Simulation summary

Crystal; Space group; Method; Magnetization M [Bohr magnetons per atom]
CrTe3Se8; P-3m1, no. 164; HSE06 hybrid DFT; 0.17